First-principles data

ωB97M-V//ωB97X-D3(BJ) run on gas-phase electron–OsH4 collision process yielding the OsH3⁺ fragment ion, a neutral H atom and 2 free electrons (remark: not checked against measurements) finished: thermochemical threshold energy at 0 K = 11.37 eV